Task: estimate the rev-vdW-DF2 result for N2O(ads) → N2(ads) + O(ads) on the Rh(111) surface (remark: this method missed its lab check).
Answer: transition-state energy relative to the adsorbed reactant 0.21 eV and apparent activation energy relative to the gas-phase reactant -0.39 eV

Q: What does RPBE//rev-vdW-DF2 give for CHCHCHCH(CH)O(ads) → CHCHCHCH(C)O(ads) + H(ads) on the Mo(111) surface?
A: The transition-state energy relative to the adsorbed reactant is 0.23 eV.

Task: estimate the RPBE//rev-vdW-DF2 result for the reaction Ru(C6H6)* → Ru(cyclo[CCHCHCHCHCH])* + H* on Ru(10-15) (remark: the barrier may be too low, as DFT didn't follow the whole path).
Answer: transition-state energy relative to the adsorbed reactant 1.18 eV

Task: estimate the optB88-vdW//rev-vdW-DF2 result for the reaction N2* → 2 N* on Ru/Si-terminated CsCl-type RuSi(110) (remark: the same calculation in rev-vdW-DF2 missed its lab check; a much lower path may exist).
Answer: transition-state energy relative to the adsorbed reactant 2.58 eV and apparent activation energy relative to the gas-phase reactant 2.05 eV

Q: What does RPBE//rev-vdW-DF2 give for the reaction Ta(NH2)Cp(CO)* → TaCp(CO)* + NH2* on N-terminated ε-TaN(10-11)?
A: The transition-state energy relative to the adsorbed reactant is 0.71 eV.

Task: estimate the RPBE//rev-vdW-DF2 result for the reaction N(CH3)2* → CH3NCH2* + H* on Si-terminated C54-TiSi2(111) precovered with 8.8 Si per nm² (1.36 nm² cell).
Answer: transition-state energy relative to the adsorbed reactant 1.58 eV, ETS − E(separately adsorbed products) 0.84 eV and transition-state energy relative to that on the clean surface, both referenced to the gas phase 0.15 eV

Q: What does RPBE//rev-vdW-DF2 give for the splitting of surface-bound HCHO into surface-bound HCO and one hydrogen adatom on iridium (111) precovered with methylcyclopentadienyl at an areal density of 1.9 nm⁻² (supercell area of 1.61 nm²) (remark: the saddle is mainly another motion than the bond's breaking)?
A: The transition-state energy relative to the adsorbed reactant is 0.16 eV and the ETS − E(separately adsorbed products) is 0.72 eV.